| Formula | Case | Method | Remark | Lower principal in-plane strain from the bulk's lattice (positive if tensile) [%] | Higher principal in-plane strain from the bulk's lattice (positive if tensile) [%] | Energy gained by relaxing the in-plane lattice [meV per cation] |
|---|---|---|---|---|---|---|
| free-standing (100)-cut slab of Pbca TiO₂ (brookite) containing 6 layers of metal atoms | indexed on a 9.2 × 5.4 × 5.1 Å cell, in-plane lattice relaxed, with areas as cut, bare | r²SCAN+rVV10 | not checked against measurements | 0.36 | 2.88 | 18.1 |
| a free-standing (101) film of 8 cation layers cut from polar orthorhombic (Pca21) ZrO2 | polar axis c, in-plane lattice relaxed, with areas as cut, bare, faces named by its polarization as cut | r²SCAN+rVV10 | not checked against measurements; the film left that phase as it relaxed, and what it became depends on the search | -4.97 | 2.48 | 33.1 |
| freestanding (100)-oriented monoclinic Hf₀.₅Zr₀.₅O₂ (P21/c) thin film with a thickness of 6 cation layers | Hf and Zr in alternate planes, in-plane lattice relaxed, with areas as cut, bare | r²SCAN+rVV10 | not checked against measurements | -0.50 | 0.48 | 1.0 |
| a free-standing (100) film of 8 cation layers cut from rock salt (Fm-3m) MgO | in-plane lattice relaxed, with areas as cut, bare | r²SCAN+rVV10 | not checked against measurements | -1.04 | -1.03 | 5.1 |